{"formula": "Na2CaZrSi2O7F2", "sg": "P2_1/c", "case": "La on the Ca site (LaCa)", "xc": "r²SCAN with HSE06 band edges", "remark": "further charges may be stable", "unpaired electrons (charge +1)": 0.00, "unpaired electrons (charge 0)": 1}